1. Mo1 S2 Se6 W3 (No. 6): PBE+D3(BJ) reciprocal of the direction-averaged inverse hole effective mass 0.825 m0
2. AlB3N4 (Imm2), at 1.5 GPa: r2SCAN+D3(BJ) (remark: doubtful) reciprocal of the direction-averaged inverse hole effective mass 1.128 m0